Computed values

TlNiTc2O8 (C2/m)
functional: r²SCAN+U
m(Ni): 1.62 μB
m(Tc): -0.18 μB

Fr2CuCr4O14·2H2O (P-1)
functional: r²SCAN+U
m(Cu): 0.70 μB